According to LDA, Al1 In1 N4 Sc2 [Pmm2] has a mean atomic volume of 10.7 Å³/atom.
According to PBEsol, the (11-20) surface of Ge1 Si2 Sn1 [P3m1] (film thickness: 8.1 Å, termination: H) has an IP of 4.65 eV.
According to PBE, a neutral P vacancy (site 3 of 5) in In3Al2P5 [Cm] (30-atom cell) has a mean outward relaxation of the nearest neighbours around the defect of -0.096 angstrom and a largest displacement magnitude among host-lattice atoms of 0.367 angstrom.
At the HSE06 level, the (11-20) surface of KSn2AsBr2 [P-6m2] (6.3 Å film) shows an electron affinity of 4.09 eV.
At the PBE level, the (111) surface of Sr2FeH6 [Fm-3m] (4.3 Å film) (remark: doubtful) shows an E_surf of 0.47 J m⁻².
At the MS2 level, an In dopant on an Al site (In_Al) in Al1 Mo1 Si1 [P3212] (on 1 of 9 sublattice sites) shows a density of states within about 0.4 eV of the Fermi energy of 0.439 states/eV per atom.
According to r2SCAN+rVV10, Se4 Sn1 Ti1 [P2/m] has a computed E_g of 0.00 eV.
At the PBEsol level, the (101) surface of In2 Ni1 [I4/mcm] (thickness t = 6.3 Å) shows a vacuum work function of 4.09 eV.
According to PET-MAD-S 1.6 (machine-learned potential), PdPb4 [Ccce] has a B_0 of 41 GPa.
At the PBEsol level, the (100) surface of VNbSe4 [Cmmm] (4.3 Å film) shows an average nearest-neighbour interatomic distance of 2.455 angstrom, a vertical distance between the film's topmost and bottommost nuclei of 3.472 angstrom and a smallest interatomic separation of 2.413 angstrom.
At the SevenNet-0 (machine-learned potential) level, a neutral Al vacancy (site 1 of 2) in AlF3 [Cmcm] (24-atom cell, F-rich) shows an energy of formation of 3.45 eV.
According to PBE, the (11-20) surface of In2GaP2As [P3m1] (8.2 Å film) (remark: doubtful: it includes the strain energy of another functional's geometry) has an E_surf of 0.49 J m⁻².
According to r2SCAN, the (111) surface of HfIr3 [Pm-3m] (6.8 Å film) has a density of states within about 0.2 eV of the Fermi energy of 0.988 states/eV per atom.
According to PBEsol, the (110) surface of Hf1 O4 Zr1 [I41/a] (thickness t = 5.4 Å) has an average nearest-neighbour interatomic distance of 2.056 angstrom, a vertical distance between the film's topmost and bottommost nuclei of 4.620 angstrom and a smallest interatomic separation of 1.954 angstrom.
At the r2SCAN level, a neutral P-on-As antisite (next to 2 Al and 2 In) in In2AlPAs2 [Cm] (36-atom cell, from the pure elements) (remark: doubtful: it includes the strain energy of another functional's geometry) shows an energy of formation of 0.05 eV.
At the PBEsol level, a sheet of Mo4 S3 Se1 Te4 (remark: doubtful) shows an electron affinity of 4.58 eV.